Benchmark for antifluorite K2PtCl6

Lattice constant a. Calculations give 9.776 Å with r²SCAN, 9.712 Å with GGA-PBEsol and 10 Å with GGA-PBE. Measurements give 9.76 Å (K2PtCl6 type) and 9.73 Å (K2PtCl6 type).

Formation energy. Calculations give -1.52 eV/atom with r²SCAN+rVV10, -1.367 eV/atom with HSEsol, -1.226 eV/atom with TPSS, -1.407 eV/atom with PET-OMat-S (machine-learned potential), -1.39 eV/atom with vdW-DF-cx, -1.265 eV/atom with GGA-PBE, -1.278 eV/atom with GGA-PBEsol, -1.46 eV/atom with r²SCAN, -1.412 eV/atom with WC, -1.58 eV/atom with LDA and -1.34 eV/atom with MACE-MPA-0 (machine-learned potential). In the lab it is -1229.3 kJ/mol, or -1.4156 eV/atom (formation enthalpy, 298 K).